Calculated properties

## TaTiSi₄ (#22), 2.5 GPa
vdW-DF2 results
theoretical energy band gap: 0.00 eV

## TaSnS₂ (#194), biaxially strained by +2% in the (0001) plane
DFT (r2SCAN) results
(0001) out-of-plane strain: -0.635 %

## Ti₃Co₃SnSi₂ (#189)
MACE-MPA-0 (machine-learned potential) results
K0: 161 GPa

## Ge₂SSe, free-standing 2D crystal
DFT (LDA) results
electron affinity (EA): 3.57 eV

## Cd2GeSiO6 (R3)
DFT (PBE) results
remark: doubtful
hole effective mass (harmonic mean over directions): 2.277 m0

## titanium orthosilicate (#166)
rigid-ion Morse (force field) results
K0: 107 GPa

## K₂SnCSiO₇ (#11)
HSE06@PBE results
theoretical direct band gap: 5.208 eV

## TaRu₃ (#221)
DFT (PBEsol) results
crystallographic density Dx: 14.04 g cm⁻³
mean NN distance: 2.726 angstrom
lattice parameter a: 3.855 angstrom
mean distance between the ruthenium site and the 12 closest atoms: 2.726 angstrom